Computed values

Q: What does optB88-vdW give for Ca4ZnCd3Si4 (Imm2) (remark: doubtful: it includes the strain energy of another functional's geometry)?
A: The formation energy referenced to the P63/mmc phases of CaZnSi and CaCdSi is 8.628 meV per atom.